{"formula": "TiO2", "sg": "C2/m", "xc": "SevenNet-l3i5 (machine-learned potential)", "formation enthalpy [eV per atom]": -3.01, "measured": "TiO2 (rutile, P42/mnm): formation enthalpy = -219 kcal/mol (298 K)"}